monoclinic Ti13W2O32 [C2] by r2SCAN+rVV10 → theoretical density 5.05 g/cm3, cohesive energy 6.83 eV/atom
MoNi10B3 [Fm-3m], (311) surface, no spin by r²SCAN → γ_surf 2.63 J/m^2
orthorhombic Sr7Mn6O18(O2) [Amm2] by r²SCAN → largest site-resolved magnetic moment 2.38 μ_B, magnetization 0.00 T, FM stabilisation energy against the most favourable competing order -155 meV per magnetic atom
orthorhombic LuScPd [Pnma] by r²SCAN → net spin moment 0.00 μB/atom
TlDyP2Se6 [P21] by r2SCAN+rVV10 (remark: 4f moments left out) → net spin moment 0.00 μB/atom
cubic NaBa12Ag6 [Im-3], neutral sodium monovacancy by r²SCAN → change in net magnetic moment per vacancy 0.14 μ_B
monoclinic TiB4 [C2/m] by r²SCAN → theoretical density 3.71 g/cm3, cohesive energy 6.27 eV/atom, DOS(EF) 0.254 per eV per atom
cubic Mn3Ni2Si [Fd-3m] by r²SCAN → B0 135 GPa
monoclinic PdTi11O24 [P2] by r2SCAN+U → calculated energy gap 1.40 eV
orthorhombic NiIrP6 [Pmmn], (1 0 0) surface by r²SCAN → γ_surf 1.08 J/m^2
Ti3AlGeSi4 [Cmc21] by r²SCAN → volume 14.7 Å³/atom
Co3GaB [Pm-3m] by r²SCAN → largest site-resolved magnetic moment 1.08 μ_B, magnetization 0.00 T, absolute spin polarisation at the Fermi level 0.00 %, FM stabilisation energy against the most favourable competing order -7 meV per magnetic atom
CaY4Si3O13 [P-3], (0001) surface by band alignment in G0W0 (on r2SCAN's bands) → G0W0 ionization potential of the most stable surface 7.22 eV, depth of the G0W0 conduction band minimum below the vacuum level at the most stable surface -0.12 eV
orthorhombic MnCoB2 [Amm2] by r²SCAN → volume 8.2 Å³/atom
Ir4SnSb3 [Pmm2] by r²SCAN → shear modulus 71 GPa, modulus of elasticity 187 GPa
orthorhombic CsNbTeO6 [Imma] by HSE → calculated smallest direct gap 4.46 eV, theoretical density 5.45 g/cm3, ΔE vs. competing phases -82 meV per atom
tetragonal VSiO(PO4)2 [P4/ncc] by r2SCAN+U → Li insertion capacity 92 mAh/g
monoclinic Ti4C3Bi [C2/m] by r²SCAN → volume 13.8 Å³/atom
rhombohedral Cu6Si [R-3m], (21-37) surface by r²SCAN → work function 4.67 eV
monoclinic CaLaAlSiN4 [P2_1] by r2SCAN+U ΔSCF, scaled to measurement → estimated lowest 4f→5d absorption energy of Ce³⁺ 2.41 eV
CsThCo4Ge4 [P4/mmm] by r²SCAN → largest site-resolved magnetic moment 1.31 μ_B, magnetization 0.00 T, absolute spin polarisation at the Fermi level 0.00 %, FM stabilisation energy against the most favourable competing order -27 meV per magnetic atom
Li3TaO4 [C2/m] by r²SCAN → net spin moment 0.00 μB/atom
trigonal Cs3CaSn2Br9 [P-3c1] by r2SCAN+rVV10 → calculated energy gap 2.37 eV
tetragonal Zr3Ni4Sn3 [I-4m2] by r²SCAN → volume 17.6 Å³/atom
orthorhombic TaMoS4 [Pmma] by r²SCAN → volume 19.6 Å³/atom
tetragonal IrTaO4 [I4_1md] by r²SCAN → volume 11.3 Å³/atom
rhombohedral RbHfON [R3m] by r2SCAN+rVV10 → B0 119 GPa
monoclinic RuRhIr2Pt2 [P2/m] by r²SCAN → net spin moment 0.00 μB/atom
LiTi2TaN4 [Pmma], (001) surface by r²SCAN → γ_surf 1.27 J/m^2
antiperovskite Ni3CuN, compare: elements by DFT-LDA → volume in the local-density approximation 9.68 Å³/atom, LDA-calculated formation enthalpy ΔHf at 0 K -0.146 eV/atom, highest LDA on-site magnetic moment 0.00 μ_B
CuPt3O4 [Cmmm] by r²SCAN → shear modulus 46 GPa, modulus of elasticity 127 GPa
hexagonal Cu2Th3S7 [P6_3] by r²SCAN → net spin moment 0.00 μB/atom